Calculated properties

We ran a mean-field microkinetic model on r2SCAN+rVV10//rev-vdW-DF2 (worse than guessing on published processes) on ABC-type thermal ALD of Pt on Pt(111) (A = Pt(CH₂CHCH₂)₂, B = O₂, C = CH₃OH) (doses: 10 Pa for 2 s then 100 Pa for 10 s then 100 Pa for 10 s, with 5 s purges) (remark: this model missed its lab check; depends on steps whose barriers are unknown; the precursor already loosens a ligand as it lands; the model has no sink for the precursor's carbon, so any that stays limits growth; unlimited, CVD-like growth from an endless supply of gas, with solid C favoured) and found that its net Pt growth per cycle (200 °C) is 6200 atoms/nm².